Computed values

optB88-vdW run on rhombohedral Nb3HfCa4N8 [R-3m, No. 166], neutral H interstitial defect, calculated in a cell of 32 atoms finished: density of states within about 0.4 eV of the Fermi level = 0.276 states/eV per atom